Calculated properties

Ca1 H4 Mg3 N4 (space group No. 3)
functional: SOGGA
remark: doubtful: the cell and its end members may not have kept one structure
MgHN–CaHN mixing energy (Ama2 endmembers as reference): 53.84 meV per atom